Calculated properties

With rMS-RPBEl, we obtain for tetragonal TaV3Pd4 [I4mm, tetragonal] an electronic density of states near the Fermi level (within about 0.4 eV) of 0.882 states/eV per atom.